DFT results

the study of doping limits (r²SCAN+rVV10, against HSE06's band edges) predicts that Sb₂Se₂S (space group Pnma, No. 62) has an n-type pinning energy below the CBM of 0.33 eV, an E_pin(p-type) − E_VBM of 0.11 eV and a larger of the n-type and p-type doping limits of 0.33 eV.